{"formula": "Zr0.36Hf0.26La0.26Mg0.12O1.75 glass", "xc": "r²SCAN+rVV10", "remark": "a learned potential made the glass", "isochoric specific heat capacity from harmonic phonons at 500 K [J/(g K)]": 0.424, "isochoric specific heat capacity from harmonic phonons at 600 K [J/(g K)]": 0.437}
{"formula": "hafnium zirconium oxynitride glass (Zr/(Hf+Zr) = 0.21, N/(N+O) = 0.07)", "xc": "r²SCAN+rVV10", "remark": "a learned potential made the glass", "isochoric specific heat capacity from harmonic phonons at 100 K [J/(g K)]": 0.122, "isochoric specific heat capacity from harmonic phonons at 150 K [J/(g K)]": 0.182, "isochoric specific heat capacity from harmonic phonons at 200 K [J/(g K)]": 0.230, "isochoric specific heat capacity from harmonic phonons at 250 K [J/(g K)]": 0.265, "isochoric specific heat capacity from harmonic phonons at 300 K [J/(g K)]": 0.291, "isochoric specific heat capacity from harmonic phonons at 400 K [J/(g K)]": 0.324}
{"formula": "non-crystalline Fe0.72B0.16Zr0.12", "xc": "r2SCAN", "remark": "a learned potential made the glass", "isochoric specific heat capacity from harmonic phonons at 100 K [J/(g K)]": 0.229, "isochoric specific heat capacity from harmonic phonons at 150 K [J/(g K)]": 0.315, "isochoric specific heat capacity from harmonic phonons at 200 K [J/(g K)]": 0.364, "isochoric specific heat capacity from harmonic phonons at 250 K [J/(g K)]": 0.395, "isochoric specific heat capacity from harmonic phonons at 300 K [J/(g K)]": 0.414, "isochoric specific heat capacity from harmonic phonons at 400 K [J/(g K)]": 0.437}
{"formula": "Zn0.74Al0.18Sn0.08O1.17 glass", "xc": "r²SCAN+rVV10", "remark": "a learned potential made the glass", "isochoric specific heat capacity from harmonic phonons at 500 K [J/(g K)]": 0.597, "isochoric specific heat capacity from harmonic phonons at 600 K [J/(g K)]": 0.616}
{"formula": "Si0.71B0.24P0.05O1.91 glass", "xc": "r²SCAN+rVV10", "remark": "a learned potential made the glass; the cells have voids", "isochoric specific heat capacity from harmonic phonons at 100 K [J/(g K)]": 0.276, "isochoric specific heat capacity from harmonic phonons at 150 K [J/(g K)]": 0.424, "isochoric specific heat capacity from harmonic phonons at 200 K [J/(g K)]": 0.551, "isochoric specific heat capacity from harmonic phonons at 250 K [J/(g K)]": 0.661, "isochoric specific heat capacity from harmonic phonons at 300 K [J/(g K)]": 0.756, "isochoric specific heat capacity from harmonic phonons at 400 K [J/(g K)]": 0.905}
{"formula": "non-crystalline Fe0.46Ni0.39B0.15", "xc": "r2SCAN", "remark": "a learned potential made the glass; some cells are partly ordered", "isochoric specific heat capacity from harmonic phonons at 500 K [J/(g K)]": 0.471, "isochoric specific heat capacity from harmonic phonons at 600 K [J/(g K)]": 0.477}
{"formula": "C0.95B0.05 glass (3.021 g/cc)", "xc": "r²SCAN+rVV10", "remark": "a learned potential made the glass", "isochoric specific heat capacity from harmonic phonons at 500 K [J/(g K)]": 1.25, "isochoric specific heat capacity from harmonic phonons at 600 K [J/(g K)]": 1.43}
{"formula": "Se0.95Ge0.05 glass", "xc": "r²SCAN+rVV10", "remark": "a learned potential made the glass", "isochoric specific heat capacity from harmonic phonons at 500 K [J/(g K)]": 0.312, "isochoric specific heat capacity from harmonic phonons at 600 K [J/(g K)]": 0.313}
{"formula": "Ta0.5Y0.5O2 glass", "xc": "r²SCAN+rVV10", "remark": "a learned potential made the glass", "isochoric specific heat capacity from harmonic phonons at 500 K [J/(g K)]": 0.400, "isochoric specific heat capacity from harmonic phonons at 600 K [J/(g K)]": 0.413}
{"formula": "Ta0.82Si0.18O2.41 glass", "xc": "r²SCAN+rVV10", "remark": "a learned potential made the glass", "isochoric specific heat capacity from harmonic phonons at 100 K [J/(g K)]": 0.136, "isochoric specific heat capacity from harmonic phonons at 150 K [J/(g K)]": 0.199, "isochoric specific heat capacity from harmonic phonons at 200 K [J/(g K)]": 0.248, "isochoric specific heat capacity from harmonic phonons at 250 K [J/(g K)]": 0.286, "isochoric specific heat capacity from harmonic phonons at 300 K [J/(g K)]": 0.315, "isochoric specific heat capacity from harmonic phonons at 400 K [J/(g K)]": 0.356}
{"formula": "non-crystalline Fe0.69Ni0.21Zr0.1", "xc": "r2SCAN", "remark": "a learned potential made the glass", "isochoric specific heat capacity from harmonic phonons at 500 K [J/(g K)]": 0.405, "isochoric specific heat capacity from harmonic phonons at 600 K [J/(g K)]": 0.408}
{"formula": "Al0.73Ge0.27O1.64 glass", "xc": "r²SCAN+rVV10", "remark": "a learned potential made the glass", "isochoric specific heat capacity from harmonic phonons at 100 K [J/(g K)]": 0.210, "isochoric specific heat capacity from harmonic phonons at 150 K [J/(g K)]": 0.354, "isochoric specific heat capacity from harmonic phonons at 200 K [J/(g K)]": 0.479, "isochoric specific heat capacity from harmonic phonons at 250 K [J/(g K)]": 0.581, "isochoric specific heat capacity from harmonic phonons at 300 K [J/(g K)]": 0.662, "isochoric specific heat capacity from harmonic phonons at 400 K [J/(g K)]": 0.774}
{"formula": "Si0.54Na0.3Zr0.16O1.55 glass", "xc": "r²SCAN+rVV10", "remark": "a learned potential made the glass", "isochoric specific heat capacity from harmonic phonons at 100 K [J/(g K)]": 0.291, "isochoric specific heat capacity from harmonic phonons at 150 K [J/(g K)]": 0.430, "isochoric specific heat capacity from harmonic phonons at 200 K [J/(g K)]": 0.539, "isochoric specific heat capacity from harmonic phonons at 250 K [J/(g K)]": 0.625, "isochoric specific heat capacity from harmonic phonons at 300 K [J/(g K)]": 0.694, "isochoric specific heat capacity from harmonic phonons at 400 K [J/(g K)]": 0.795}
{"formula": "In0.56W0.17Al0.15Si0.12O1.81 glass", "xc": "r²SCAN+rVV10", "remark": "a learned potential made the glass", "isochoric specific heat capacity from harmonic phonons at 500 K [J/(g K)]": 0.463, "isochoric specific heat capacity from harmonic phonons at 600 K [J/(g K)]": 0.482}
{"formula": "amorphous Sn65Zn22W13 oxide", "xc": "r²SCAN+rVV10", "remark": "a learned potential made the glass", "isochoric specific heat capacity from harmonic phonons at 100 K [J/(g K)]": 0.162, "isochoric specific heat capacity from harmonic phonons at 150 K [J/(g K)]": 0.239, "isochoric specific heat capacity from harmonic phonons at 200 K [J/(g K)]": 0.297, "isochoric specific heat capacity from harmonic phonons at 250 K [J/(g K)]": 0.342, "isochoric specific heat capacity from harmonic phonons at 300 K [J/(g K)]": 0.375, "isochoric specific heat capacity from harmonic phonons at 400 K [J/(g K)]": 0.417}
{"formula": "boron-carbon-hydrogen glass (25 at.% B, 48 at.% C and 27 at.% H, 2.007 g/cc)", "xc": "r²SCAN+rVV10", "remark": "a learned potential made the glass", "isochoric specific heat capacity from harmonic phonons at 100 K [J/(g K)]": 0.198, "isochoric specific heat capacity from harmonic phonons at 150 K [J/(g K)]": 0.395, "isochoric specific heat capacity from harmonic phonons at 200 K [J/(g K)]": 0.608, "isochoric specific heat capacity from harmonic phonons at 250 K [J/(g K)]": 0.823, "isochoric specific heat capacity from harmonic phonons at 300 K [J/(g K)]": 1.03, "isochoric specific heat capacity from harmonic phonons at 400 K [J/(g K)]": 1.39}
{"formula": "silicon magnesium oxynitride glass (Mg/(Si+Mg) = 0.28, N/(N+O) = 0.4)", "xc": "r²SCAN+rVV10", "remark": "a learned potential made the glass", "isochoric specific heat capacity from harmonic phonons at 100 K [J/(g K)]": 0.233, "isochoric specific heat capacity from harmonic phonons at 150 K [J/(g K)]": 0.397, "isochoric specific heat capacity from harmonic phonons at 200 K [J/(g K)]": 0.539, "isochoric specific heat capacity from harmonic phonons at 250 K [J/(g K)]": 0.657, "isochoric specific heat capacity from harmonic phonons at 300 K [J/(g K)]": 0.755, "isochoric specific heat capacity from harmonic phonons at 400 K [J/(g K)]": 0.899}
{"formula": "amorphous Si66Al34 oxynitride with 11% N", "xc": "r²SCAN+rVV10", "remark": "a learned potential made the glass", "isochoric specific heat capacity from harmonic phonons at 100 K [J/(g K)]": 0.245, "isochoric specific heat capacity from harmonic phonons at 150 K [J/(g K)]": 0.403, "isochoric specific heat capacity from harmonic phonons at 200 K [J/(g K)]": 0.538, "isochoric specific heat capacity from harmonic phonons at 250 K [J/(g K)]": 0.652, "isochoric specific heat capacity from harmonic phonons at 300 K [J/(g K)]": 0.746, "isochoric specific heat capacity from harmonic phonons at 400 K [J/(g K)]": 0.888}
{"formula": "Al0.58Ti0.42O1.71 glass", "xc": "r²SCAN+rVV10", "remark": "a learned potential made the glass", "isochoric specific heat capacity from harmonic phonons at 100 K [J/(g K)]": 0.225, "isochoric specific heat capacity from harmonic phonons at 150 K [J/(g K)]": 0.389, "isochoric specific heat capacity from harmonic phonons at 200 K [J/(g K)]": 0.529, "isochoric specific heat capacity from harmonic phonons at 250 K [J/(g K)]": 0.641, "isochoric specific heat capacity from harmonic phonons at 300 K [J/(g K)]": 0.728, "isochoric specific heat capacity from harmonic phonons at 400 K [J/(g K)]": 0.844}
{"formula": "As0.39Se0.37Sb0.24 glass", "xc": "r²SCAN+rVV10", "remark": "a learned potential made the glass", "isochoric specific heat capacity from harmonic phonons at 100 K [J/(g K)]": 0.207, "isochoric specific heat capacity from harmonic phonons at 150 K [J/(g K)]": 0.243, "isochoric specific heat capacity from harmonic phonons at 200 K [J/(g K)]": 0.259, "isochoric specific heat capacity from harmonic phonons at 250 K [J/(g K)]": 0.268, "isochoric specific heat capacity from harmonic phonons at 300 K [J/(g K)]": 0.273, "isochoric specific heat capacity from harmonic phonons at 400 K [J/(g K)]": 0.278}
{"formula": "Al0.54Hf0.25La0.21O1.62 glass", "xc": "r²SCAN+rVV10", "remark": "a learned potential made the glass", "isochoric specific heat capacity from harmonic phonons at 100 K [J/(g K)]": 0.156, "isochoric specific heat capacity from harmonic phonons at 150 K [J/(g K)]": 0.242, "isochoric specific heat capacity from harmonic phonons at 200 K [J/(g K)]": 0.312, "isochoric specific heat capacity from harmonic phonons at 250 K [J/(g K)]": 0.367, "isochoric specific heat capacity from harmonic phonons at 300 K [J/(g K)]": 0.409, "isochoric specific heat capacity from harmonic phonons at 400 K [J/(g K)]": 0.465}
{"formula": "non-crystalline Co0.56P0.19Ge0.14Zr0.11", "xc": "r2SCAN", "remark": "a learned potential made the glass", "isochoric specific heat capacity from harmonic phonons at 100 K [J/(g K)]": 0.219, "isochoric specific heat capacity from harmonic phonons at 150 K [J/(g K)]": 0.297, "isochoric specific heat capacity from harmonic phonons at 200 K [J/(g K)]": 0.340, "isochoric specific heat capacity from harmonic phonons at 250 K [J/(g K)]": 0.365, "isochoric specific heat capacity from harmonic phonons at 300 K [J/(g K)]": 0.381, "isochoric specific heat capacity from harmonic phonons at 400 K [J/(g K)]": 0.398}
{"formula": "Hf0.58Sr0.31Ta0.11O1.75 glass", "xc": "r²SCAN+rVV10", "remark": "a learned potential made the glass", "isochoric specific heat capacity from harmonic phonons at 100 K [J/(g K)]": 0.138, "isochoric specific heat capacity from harmonic phonons at 150 K [J/(g K)]": 0.197, "isochoric specific heat capacity from harmonic phonons at 200 K [J/(g K)]": 0.242, "isochoric specific heat capacity from harmonic phonons at 250 K [J/(g K)]": 0.275, "isochoric specific heat capacity from harmonic phonons at 300 K [J/(g K)]": 0.299, "isochoric specific heat capacity from harmonic phonons at 400 K [J/(g K)]": 0.329}
{"formula": "Sn0.29In0.28Al0.25Zn0.18O1.55 glass", "xc": "r²SCAN+rVV10", "remark": "a learned potential made the glass", "isochoric specific heat capacity from harmonic phonons at 100 K [J/(g K)]": 0.178, "isochoric specific heat capacity from harmonic phonons at 150 K [J/(g K)]": 0.266, "isochoric specific heat capacity from harmonic phonons at 200 K [J/(g K)]": 0.337, "isochoric specific heat capacity from harmonic phonons at 250 K [J/(g K)]": 0.391, "isochoric specific heat capacity from harmonic phonons at 300 K [J/(g K)]": 0.431, "isochoric specific heat capacity from harmonic phonons at 400 K [J/(g K)]": 0.483}
{"formula": "non-crystalline Co0.79Ta0.11Fe0.1", "xc": "r2SCAN", "remark": "a learned potential made the glass; some cells are partly ordered", "isochoric specific heat capacity from harmonic phonons at 500 K [J/(g K)]": 0.337, "isochoric specific heat capacity from harmonic phonons at 600 K [J/(g K)]": 0.340}
{"formula": "As0.49S0.32Ge0.19 glass", "xc": "r²SCAN+rVV10", "remark": "a learned potential made the glass", "isochoric specific heat capacity from harmonic phonons at 100 K [J/(g K)]": 0.242, "isochoric specific heat capacity from harmonic phonons at 150 K [J/(g K)]": 0.308, "isochoric specific heat capacity from harmonic phonons at 200 K [J/(g K)]": 0.344, "isochoric specific heat capacity from harmonic phonons at 250 K [J/(g K)]": 0.365, "isochoric specific heat capacity from harmonic phonons at 300 K [J/(g K)]": 0.377, "isochoric specific heat capacity from harmonic phonons at 400 K [J/(g K)]": 0.391}
{"formula": "S-As glass (40 at.% As, balance S)", "xc": "r²SCAN+rVV10", "remark": "a learned potential made the glass", "isochoric specific heat capacity from harmonic phonons at 500 K [J/(g K)]": 0.488, "isochoric specific heat capacity from harmonic phonons at 600 K [J/(g K)]": 0.494}
{"formula": "amorphous La54Hf46 oxynitride with 33% N", "xc": "r²SCAN+rVV10", "remark": "a learned potential made the glass", "isochoric specific heat capacity from harmonic phonons at 500 K [J/(g K)]": 0.317, "isochoric specific heat capacity from harmonic phonons at 600 K [J/(g K)]": 0.325}
{"formula": "Si0.43Y0.26Al0.24B0.07O1.72 glass", "xc": "r²SCAN+rVV10", "remark": "a learned potential made the glass", "isochoric specific heat capacity from harmonic phonons at 500 K [J/(g K)]": 0.794, "isochoric specific heat capacity from harmonic phonons at 600 K [J/(g K)]": 0.838}
{"formula": "silicon calcium oxynitride glass (Ca/(Si+Ca) = 0.06, N/(N+O) = 0.8)", "xc": "r²SCAN+rVV10", "remark": "a learned potential made the glass", "isochoric specific heat capacity from harmonic phonons at 500 K [J/(g K)]": 0.946, "isochoric specific heat capacity from harmonic phonons at 600 K [J/(g K)]": 1.01}
{"formula": "Se0.7Si0.25As0.05 glass", "xc": "r²SCAN+rVV10", "remark": "a learned potential made the glass", "isochoric specific heat capacity from harmonic phonons at 500 K [J/(g K)]": 0.363, "isochoric specific heat capacity from harmonic phonons at 600 K [J/(g K)]": 0.367}
{"formula": "Ge0.74Bi0.2Al0.06O1.87 glass", "xc": "r²SCAN+rVV10", "remark": "a learned potential made the glass", "isochoric specific heat capacity from harmonic phonons at 100 K [J/(g K)]": 0.186, "isochoric specific heat capacity from harmonic phonons at 150 K [J/(g K)]": 0.263, "isochoric specific heat capacity from harmonic phonons at 200 K [J/(g K)]": 0.322, "isochoric specific heat capacity from harmonic phonons at 250 K [J/(g K)]": 0.369, "isochoric specific heat capacity from harmonic phonons at 300 K [J/(g K)]": 0.406, "isochoric specific heat capacity from harmonic phonons at 400 K [J/(g K)]": 0.457}